r2SCAN+D3(BJ) predicts that a neutral S vacancy (site 5 of 10) in TaMo4S10 (Cm) (30-atom cell) has a mean outward NN displacement Δr around the defect of 0.046 Å and a maximum host-atom displacement of 0.109 Å. DFT (r2SCAN) predicts that a neutral Y vacancy (next to 4 Pt and 8 Si) in Y2PtSi3 (Fmmm) (24-atom cell) has a mean outward NN displacement Δr around the defect of -0.014 Å and a maximum host-atom displacement of 0.066 Å. hybrid DFT (HSE06) predicts that the Al_Sb⁰ defect in Al₆P₂As₃Sb (Pm) (72-atom supercell) has a mean outward NN displacement Δr around the defect of -0.072 Å and a maximum host-atom displacement of 0.402 Å. DFT (r2SCAN) gives a neutral Mo-on-Rh antisite in Mo2IrRh (Pmm2) (32-atom cell) a mean outward NN displacement Δr around the defect of 0.016 Å and a maximum host-atom displacement of 0.041 Å. DFT (r2SCAN) predicts that the V_Ge⁰ defect (9-fold site) in Ti₅Ge₃ (Fmmm) (32-atom supercell) has a mean outward NN displacement Δr around the defect of -0.002 Å and a maximum host-atom displacement of 0.116 Å. DFT (r2SCAN) predicts that the V_Br⁰ defect (5-fold site) in RbCu₂Br₃ (Cmcm) (24-atom supercell) has a mean outward NN displacement Δr around the defect of -0.245 Å and a maximum host-atom displacement of 0.741 Å. DFT (r2SCAN) gives the V_Ru⁰ defect in RuCo₂NiAl₄ (P4/mmm) (32-atom supercell) a mean outward NN displacement Δr around the defect of -0.063 Å and a maximum host-atom displacement of 0.066 Å. DFT (PBEsol) predicts that the V_Nb⁰ defect in TiNbMo₂N₄ (P6̄m2) (32-atom supercell) has a mean outward NN displacement Δr around the defect of 0.078 Å and a maximum host-atom displacement of 0.137 Å. DFT (r2SCAN) predicts that a neutral K vacancy in K2CuP (Cmcm) (32-atom cell) has a mean outward NN displacement Δr around the defect of -0.066 Å and a maximum host-atom displacement of 0.589 Å. DFT (r2SCAN) gives the V_Sc⁰ defect (6-fold site) in Sc₄C₂F (R3̄m) (28-atom supercell) a mean outward NN displacement Δr around the defect of 0.170 Å and a maximum host-atom displacement of 0.208 Å. hybrid DFT (HSE06) gives a neutral Te-on-Zn antisite (site 4 of 6) in Zn6S3Se2Te (P3m1) (36-atom cell) a mean outward NN displacement Δr around the defect of 0.310 Å and a maximum host-atom displacement of 0.476 Å. r2SCAN+D3(BJ) predicts that the V_Se⁰ defect (site 3 of 5) in TaSn₂SSe₅ (Cm) (27-atom supercell) has a mean outward NN displacement Δr around the defect of 0.110 Å and a maximum host-atom displacement of 0.305 Å. DFT (PBEsol) gives the Al_In⁰ defect in LaInAl (P6̄m2) (36-atom supercell) (remark: doubtful: the cell's symmetry or starting geometry may have kept it from a lower structure) a mean outward NN displacement Δr around the defect of -0.063 Å and a maximum host-atom displacement of 0.077 Å. DFT (r2SCAN) gives the V_Ag⁰ defect in AgRhF₄ (C2/c) (24-atom supercell) a mean outward NN displacement Δr around the defect of 0.025 Å and a maximum host-atom displacement of 0.223 Å. hybrid DFT (HSE06) predicts that the V_Sn⁰ defect (4-fold site) in SnZnO₂ (P1̄) (32-atom supercell) has a mean outward NN displacement Δr around the defect of 0.260 Å and a maximum host-atom displacement of 0.755 Å. DFT (r2SCAN) predicts that the Cr_Co⁰ defect in CrCo₄ (C2/m) (30-atom supercell) (remark: doubtful: the cells may be in different spin or electronic states, so their differences needn't come from the stated change) has a mean outward NN displacement Δr around the defect of 0.029 Å and a maximum host-atom displacement of 0.054 Å.